According to r2SCAN meta-GGA, BaPdCuGa2 (P4/nmm) has a lattice parameter a of 4.368 Å, a lattice constant c of 11.12 Å, a ρ of 6.995 g/cm³, a mean nearest-neighbour distance of 2.701 Å and a smallest interatomic separation of 2.515 Å.